Calculated properties

inyoite (CaB3O3(OH)5·4H2O); r²SCAN+D4; enthalpy of formation -1.66 eV per atom
zinc indium telluride (ZnIn2Te4) (I-4); vdW-DF-cx; enthalpy of formation -0.30 eV per atom